DFT results

With ωB97M-V//ωB97X-D3(BJ), we obtain for the gas-phase dissociative electron attachment e⁻ + Ag(MeCp) → Ag⁻ + MeCp (remark: not checked against measurements) a thermochemical threshold energy at 0 K of 0.34 eV.
With scalar-relativistic r²SCAN, we obtain for a single gas-phase pair of neutral N and O atoms (energetically lowest electronic state obtained) a highest occupied orbital energy (0.25 Å apart) of -5.09 eV, a highest occupied orbital energy (0.3 Å apart) of -4.62 eV, a highest occupied orbital energy (0.35 Å apart) of -2.88 eV, a highest occupied orbital energy (0.4 Å apart) of -2.54 eV, a highest occupied orbital energy (0.45 Å apart) of -2.45 eV and a highest occupied orbital energy (0.5 Å apart) of -2.39 eV.
With HSE06+rVV10 on r²SCAN+rVV10 geometries, we obtain for one Pt adatom on free-standing monolayer h-BN with a tetravacancy (one N and its three neighbours removed) whose 6 rim atoms each hold one H (as adsorbed, periodic sheet model with 74 atoms) a highest filled level relative to the vacuum (on the atom's side) of -5.78 eV and a lowest empty level relative to the vacuum (on the atom's side) of -2.82 eV.
Calculations on an O atom (neighbours Ga at 1.78 Å (which has 4 O), Zn at 1.97 Å (4 O), Zn at 1.97 Å (3 O); 2.96 Å from the defect) at an O vacancy holding two H (charge 0; as two H on metals; the missing O was bonded to 2 Ga and 1 Zn; nearest metals Zn at 1.7 Å, Ga at 2.0 Å, Ga at 2.7 Å, Zn at 2.8 Å and Zn at 3.5 Å) in a-InGaZnO₄ at a low density of 5.24 g/cm³ with LAK on r²SCAN geometries (remark: such values missed their lab check; a learned potential made the glass; includes a lasting rearrangement of the glass; the sign means little, as η is near 1) yield a quadrupole coupling C_Q of ¹⁷O of 4.33 MHz and a field-gradient asymmetry η of 0.93.